Calculated properties

Mo<sub>8</sub>Ga<sub>40</sub>Ge (space group R-3), neutral B in an interstitial position, 49-atom cell / DFT-r2SCAN / largest shift of a host atom 0.440 Å
RbKTl<sub>2</sub>Cl<sub>4</sub> (space group P2/m), neutral Cl self-interstitial, 32-atom cell / DFT-HSE06 / largest shift of a host atom 0.634 Å
Mg<sub>14</sub>SiSb (space group P-6m2), neutral O in an interstitial position, 32-atom cell / DFT-r2SCAN / largest shift of a host atom 0.184 Å
La<sub>2</sub>H<sub>5</sub> (space group I4<sub>1</sub>/amd), neutral H self-interstitial, 28-atom cell / DFT-r2SCAN / largest shift of a host atom 0.093 Å
NaAgCl<sub>6</sub> (space group P-1), neutral Na self-interstitial, 32-atom cell / rVV10 / largest shift of a host atom 0.142 Å
SrLaAg<sub>2</sub>Ge<sub>2</sub> (space group P-3m1), neutral H in an interstitial position, 24-atom cell / DFT-r2SCAN / largest shift of a host atom 0.114 Å
V<sub>6</sub>RhCu (space group Pm-3), neutral C in an interstitial position, 32-atom cell / DFT-r2SCAN / largest shift of a host atom 0.398 Å
Tl2PbHfS4 (space group C2/c), neutral Hf interstitial, 32-atom cell / DFT-r2SCAN / largest shift of a host atom 0.707 Å
Ta4CoP (space group P4/mcc), neutral H interstitial, 24-atom cell / DFT-r2SCAN / largest shift of a host atom 0.075 Å
NaBa<sub>2</sub>Ni<sub>3</sub>O<sub>6</sub> (space group Fmmm), neutral Na self-interstitial, 24-atom cell / DFT-r2SCAN / largest shift of a host atom 1.964 Å
Hf<sub>2</sub>NbAl (space group Cmcm), neutral Hf self-interstitial, 32-atom cell / DFT-r2SCAN / largest shift of a host atom 1.876 Å
YSiO (space group R-3m), neutral N interstitial, 24-atom cell / DFT-r2SCAN / largest shift of a host atom 0.726 Å
RaFeTeO<sub>6</sub> (space group P312), neutral Fe self-interstitial, 27-atom cell / DFT-r2SCAN / largest shift of a host atom 0.326 Å
Ti<sub>2</sub>VMo<sub>5</sub>N<sub>4</sub> (space group Pmm2), neutral N self-interstitial, 24-atom cell / DFT-r2SCAN / largest shift of a host atom 0.156 Å
BaCo2B2 (space group I4/mmm), neutral C interstitial, 25-atom cell / DFT-r2SCAN / largest shift of a host atom 0.600 Å
La<sub>2</sub>AsTe (space group R-3m), neutral H in an interstitial position, 28-atom cell / DFT-r2SCAN / largest shift of a host atom 0.154 Å
MgZr<sub>2</sub>Mo (space group P4/mmm), neutral H in an interstitial position, 32-atom cell / DFT-r2SCAN / largest shift of a host atom 0.073 Å
Ba<sub>5</sub>Sn<sub>2</sub>Bi (space group I4/mcm), neutral Sn vacancy defect, 32-atom cell / DFT-r2SCAN / largest shift of a host atom 0.117 Å
ScCu<sub>2</sub>O<sub>4</sub> (space group I4<sub>1</sub>/a), neutral He in an interstitial position, 28-atom cell / DFT-r2SCAN / largest shift of a host atom 0.333 Å
BaSr3Zn2 (space group C2/m), neutral Zn vacancy (site 1 of 2), 36-atom cell / DFT-r2SCAN / largest shift of a host atom 0.182 Å
niobium tungsten chromium carbide (Nb₂WCrC₂) (space group P4mm, No. 99), neutral carbon self-interstitial, simulation box of 24 atoms / DFT-r2SCAN / largest shift of a host atom 0.274 Å
La<sub>5</sub>Pb<sub>3</sub>Se (space group P6<sub>3</sub>/mcm), neutral Xe in an interstitial position, 36-atom cell / DFT-r2SCAN / largest shift of a host atom 2.956 Å
MoRh<sub>2</sub>Al (space group P4/mmm), neutral O in an interstitial position, 32-atom cell / DFT-r2SCAN / largest shift of a host atom 0.449 Å
GaAl<sub>2</sub>N<sub>3</sub> (space group P4/nmm), neutral N self-interstitial, 48-atom cell / DFT-r2SCAN / largest shift of a host atom 0.591 Å
Sr<sub>4</sub>P<sub>2</sub>ClBr (space group P2/m), neutral Li in an interstitial position, 32-atom cell / DFT-r2SCAN / largest shift of a host atom 0.321 Å
Ba2CuN2 (space group I4/mmm), neutral B interstitial, 25-atom cell / DFT-r2SCAN / largest shift of a host atom 2.124 Å
Hf<sub>2</sub>RuSi<sub>2</sub> (space group P4/mbm), neutral Si self-interstitial, 30-atom cell / DFT-r2SCAN / largest shift of a host atom 0.209 Å
Ni<sub>5</sub>Si (space group Cmmm), neutral N in an interstitial position, 36-atom cell / DFT-PBEsol / largest shift of a host atom 0.181 Å
Ni2PO5 (space group Fddd), neutral H interstitial, 32-atom cell / DFT-PBEsol / largest shift of a host atom 0.492 Å
VNi<sub>6</sub>In (space group P4/mmm), neutral N in an interstitial position, 32-atom cell / DFT-r2SCAN / largest shift of a host atom 0.168 Å
FrPbCO<sub>3</sub>F (space group P-6m2), neutral F self-interstitial, 28-atom cell / DFT-r2SCAN / largest shift of a host atom 0.413 Å
La2Zn4Ga3Sn (space group P-4m2), neutral Zn interstitial, 30-atom cell / DFT-r2SCAN / largest shift of a host atom 0.956 Å